Calculated properties

Si8 Ti3 Zr1 [Amm2], Ge_Si center (next to 4 Si and 4 Ti), substitution level 1/24 / r2SCAN meta-GGA / ΔE_sub 0.3 eV
zinc-blende AlP [F-43m], Se substituting for P, 1 in 16 / PET-OMat-S (machine-learned potential) / ΔE_sub 0.0 eV